reaction Ru(C2H5)Cp(CO)2* → Ru(C2H5)Cp(CO)* + CO* on Ru(0001) precovered with 3.1 C2H5 per nm², simulation cell of 1.59 nm² in the surface plane / r2SCAN+rVV10//rev-vdW-DF2 (remark: the same calculation in rev-vdW-DF2 missed its lab check on clean surfaces' barriers; the barrier may be too high, as the path starts above the reactants' lowest state) / activation barrier from the adsorbed reactant 0.63 eV / energy of the transition state relative to the gas-phase reactant -2.62 eV / energy of the transition state less that on the clean surface, both relative to the gas 0.55 eV
amorphous Al$_2$O$_3$ slab with an areal density of 7.2 OH per nm², etch step HCl(g) → Cl (held as an anion, near the surface but with no covalent bond to it) + H (on 1 OH) (HCl splitting its H-Cl bond, starting over Al and O), lateral cell area of 1.11 nm² / RPBE//r2SCAN+rVV10 (remark: not checked against measurements; one patch of a glass that a learned potential made; the surface is metastable, as it has a lower form) / adsorption energy before reaction (negative if bound) -0.09 eV / reaction energy (from the separated reactants to the product) -0.51 eV